First-principles data

crystal, space group, system, functional, result
SnTe3, P2_1/m, on the lattice of FeTe3, rev-vdW-DF2, mean nearest-neighbour (NN) spacing 2.923 Å; average of the 7 shortest interatomic distances from the Sn site 3.046 Å
W2AgTe4, P3m1, on the lattice of Nb2AgTe4, r2SCAN+rVV10, mean nearest-neighbour (NN) spacing 2.744 Å; average of the 6 shortest interatomic distances from the W site 2.755 Å
MoAsP, Pca2_1, "+2% biaxial strain in the (001) plane, other dimensions held", DFT (r2SCAN), mean nearest-neighbour (NN) spacing 2.368 Å; distance from phosphorus to the closest atom in its first coordination shell 2.207 Å; d_max from P to its first coordination shell 2.535 Å
Hg2Cd4S2Te3Se, Cm, on the lattice of Hg2Zn4S2Te3Se, DFT (r2SCAN), mean nearest-neighbour (NN) spacing 2.561 Å
Ag2Te3, Fdd2, +1.8% shear strain between [001] and [100], DFT (r2SCAN), mean nearest-neighbour (NN) spacing 2.762 Å; distance from tellurium to the closest atom in its first coordination shell 2.736 Å; d_max from Te to its first coordination shell 3.260 Å
ZnHg5S2Te4, P3m1, on the lattice of CdHg5S2Te4, DFT (PBEsol), mean nearest-neighbour (NN) spacing 2.680 Å; average of the 4 shortest interatomic distances from the Zn site 2.689 Å
CsRuO3, R-3m, on the lattice of RbRuO3, DFT (r2SCAN), mean nearest-neighbour (NN) spacing 2.136 Å; average of the 9 shortest interatomic distances from the Cs site 2.962 Å
Ir7Ga3, C2/m, on the lattice of Co7Ga3, DFT (PBEsol), mean nearest-neighbour (NN) spacing 2.286 Å; average of the 14 shortest interatomic distances from the Ir site 2.612 Å
PbZrO3, R-3c, +1.5% shear strain between [1-100] and [0001], hybrid DFT (HSE06), mean nearest-neighbour (NN) spacing 2.187 Å; distance from oxygen to the closest atom in its first coordination shell 2.094 Å; d_max from O to its first coordination shell 2.102 Å
ZrNi2Cu, I4/mmm, on the lattice of ZrPd2Cu, DFT (r2SCAN), mean nearest-neighbour (NN) spacing 2.793 Å; average of the 12 shortest interatomic distances from the Ni site 2.801 Å
Hg6TeS3Se2, -, "two-dimensional crystal, +1.6% biaxial strain in its plane", DFT (r2SCAN), mean nearest-neighbour (NN) spacing 2.556 Å; vertical distance between the top and bottom atoms 7.234 Å; distance from tellurium to the closest atom in its first coordination shell 2.741 Å; d_max from Te to its first coordination shell 2.772 Å
rock-salt GaTe, Fm-3m, "+1% uniaxial strain along [110], other dimensions held", DFT (r2SCAN), mean nearest-neighbour (NN) spacing 2.930 Å; distance from gallium to the closest atom in its first coordination shell 2.930 Å; d_max from Ga to its first coordination shell 2.945 Å
BaSn, P6_3/mmc, on the lattice of BaBi, DFT (r2SCAN), mean nearest-neighbour (NN) spacing 3.505 Å; average of the 8 shortest interatomic distances from the Sn site 3.565 Å
Heusler TiCo2Al, Fm-3m, "+3% uniaxial strain along [001], other dimensions held", DFT (PBEsol), mean nearest-neighbour (NN) spacing 2.519 Å; distance from titanium to the closest atom in its first coordination shell 2.519 Å; d_max from Ti to its first coordination shell 2.519 Å
VMoB, Cmcm, on the lattice of TaMoB, DFT (r2SCAN), mean nearest-neighbour (NN) spacing 2.234 Å; average of the 6 shortest interatomic distances from the V site 2.378 Å
Ge4SeTe3, Pmc2_1, "+3% biaxial strain in the (001) plane, other dimensions held", r2SCAN+rVV10, mean nearest-neighbour (NN) spacing 2.695 Å; distance from selenium to the closest atom in its first coordination shell 2.555 Å; d_max from Se to its first coordination shell 2.677 Å
MnAs2O6, P-31m, on the lattice of MnSb2O6, DFT (r2SCAN), mean nearest-neighbour (NN) spacing 1.971 Å; average of the 6 shortest interatomic distances from the As site 1.923 Å
TaNb3P8, P1, "+3.6% biaxial strain in the (001) plane, other dimensions held", DFT (r2SCAN), mean nearest-neighbour (NN) spacing 2.507 Å; distance from niobium to the closest atom in its first coordination shell 2.620 Å; d_max from Nb to its first coordination shell 3.413 Å
HP1-SiS2, P2_1/c, +1.2% shear strain between [010] and [100], HSE06+D3, mean nearest-neighbour (NN) spacing 2.123 Å; distance from silicon to the closest atom in its first coordination shell 2.121 Å; d_max from Si to its first coordination shell 2.132 Å
ZrAl2, P6_222, on the lattice of ZrSi2, DFT (r2SCAN), mean nearest-neighbour (NN) spacing 2.704 Å; average of the 14 shortest interatomic distances from the Al site 2.987 Å
C26H10N4Se4, P-1, on the lattice of C26H10N4S4, r2SCAN+D3(BJ), mean nearest-neighbour (NN) spacing 1.252 Å; average of the 2 shortest interatomic distances from the Se site 1.875 Å
corundum-type V2O3, R-3c, +1.12% shear strain between [0001] and [11-20], DFT (r2SCAN), mean nearest-neighbour (NN) spacing 1.971 Å; distance from vanadium to the closest atom in its first coordination shell 1.970 Å; d_max from V to its first coordination shell 2.082 Å
BaSrAl4S8, C222, "+2% biaxial strain in the (100) plane, other dimensions held", hybrid DFT (HSE06), mean nearest-neighbour (NN) spacing 2.398 Å; distance from strontium to the closest atom in its first coordination shell 3.193 Å; d_max from Sr to its first coordination shell 3.270 Å
Li3VO4, C2/m, on the lattice of Li3NbO4, DFT (PBEsol), mean nearest-neighbour (NN) spacing 1.945 Å; average of the 6 shortest interatomic distances from the V site 1.924 Å